Computed values

According to HSE03, Mn2PI (space group P3m1, #156) has a max. atomic spin moment m_s of 4.098 μ_B.
At the rev-vdW-DF2 level, BiMnS3 (space group C2/m, #12) ((010) biaxial strain, ε = +2.25%) shows a max. atomic spin moment m_s of 2.591 μ_B, a strain energy of 3.142 meV per atom and an average in-plane normal stress (+ tensile, − compressive) of 1.110 GPa.
According to PBE+U, K3Na3CoO4 (space group P63mc, #186) has a max. atomic spin moment m_s of 2.620 μ_B.
At the PBE+U level, MnGeVO4 (space group I212121, #24) shows a max. atomic spin moment m_s of 4.610 μ_B.
At the r2SCAN level, SrCoMn3O8 (space group R-3m, #166) shows a max. atomic spin moment m_s of 2.950 μ_B.
At the PBEsol level, Mo3ReS4Se4 (space group P-6m2, #187) ((0001) biaxial strain, ε = +2%) (remark: doubtful) shows a max. atomic spin moment m_s of 0.003 μ_B.
According to PBE, HfVO4 (space group P21, #4) has a max. atomic spin moment m_s of 0.993 μ_B.
At the r2SCAN level, SrVSiO5 (space group C2/c, #15) shows a max. atomic spin moment m_s of 1.020 μ_B.
At the PBE level, Ta2Fe3Pd (space group P63/mmc, #194) shows a max. atomic spin moment m_s of 1.660 μ_B.
According to rev-vdW-DF2, SbMnO3 (space group I4mm, #107) has a max. atomic spin moment m_s of 3.276 μ_B.
At the PBE level, GdAgPb (space group P63/mmc, #194) (at the lattice parameters of GdCuPb) shows a max. atomic spin moment m_s of 6.797 μ_B.
Experiment gives Cr2O3 (R-3c) an ordered moment of 2.8 μB (for Cr, 4.2 K). At the TPSS level, eskolaite (Cr2O3) shows a max. atomic spin moment m_s of 2.321 μ_B.